DFT results

[r2SCAN meta-GGA] Co solute at the Σ3 (111)[1-10] STGB in fcc Rh, area per solute atom of 0.75 nm² (remark: not checked against measurements; the host has moments that may be an artifact): segregation energy to the free surface, referenced to a substitutional solute in bulk Rh, most favourable site on either fracture surface (negative favours segregation) = -0.27 eV
[r²SCAN+rVV10] F dopant at the coincidence-site-lattice interface between Rh(111) and two stacked graphene sheets, 1 solute per 0.81 nm², 13:16 surface-cell coincidence, twist 13.9°, graphene strain -1.6% and -1.6% (remark: not checked against measurements; an idealized interface, with no sites tried inside the graphene; the host has moments that may be an artifact): free-surface segregation energy from a substitutional site in bulk Rh (negative if bound) (solute on the graphene fracture surface) = -1.82 eV
[r2SCAN meta-GGA] Cl at the coincidence interface of Rh(111) with N-terminated WC-type TaN(0001), one solute atom per 1.00 nm², matched at 16:13 surface cells, rotated by 13.9°, TaN strained by 1.5% and 1.5% (remark: not checked against measurements; an idealized interface, with no sites tried inside the TaN; the fracture surfaces are metastable; the host has moments that may be an artifact): solute segregation energy to the free Rh fracture surface relative to a substitutional site in bulk Rh (negative if bound) = -5.00 eV
[r2SCAN meta-GGA] interfacial Mo in the Rh(111)/Si3N4(0001) coincidence interface (beta polymorph of Si3N4), 1.56 nm² of interface per solute atom, surface cell ratio 25:3, relative rotation 30°, residual Si3N4 strain 2% / 2% (remark: not checked against measurements; an idealized interface, with no sites tried inside the Si3N4; the host has moments that may be an artifact; includes a transfer of charge that parted faces wouldn't have): solute segregation energy to the free Si3N4 fracture surface relative to a substitutional site in bulk Rh (negative if bound) = 1.97 eV
[r2SCAN meta-GGA] W at the Rh(111)/TiN(111) coincidence interface with N-terminated TiN, 1.00 nm² of interface per solute atom, surface cell ratio 16:13, relative rotation 13.9°, residual TiN strain -0.4% / -0.4% (remark: not checked against measurements; an idealized interface, with no sites tried inside the TiN; the host has moments that may be an artifact): solute segregation energy to the free Rh fracture surface relative to a substitutional site in bulk Rh (negative if bound) = -0.30 eV